crystal  space group  method  spin polarization near the Fermi level [%]
lead ruthenium tin oxide (PbRu2SnO6)  P4/mmm  rVV10  -8.90